Calculated properties

Formula & Symmetry & Theory & Mean distance from Sr to its 7 nearest neighbours [Å] \\
\hline
BaIn$_{4}$O$_{10}$Sr$_{3}$ & P1 & DFT-PBE & 2.675 \\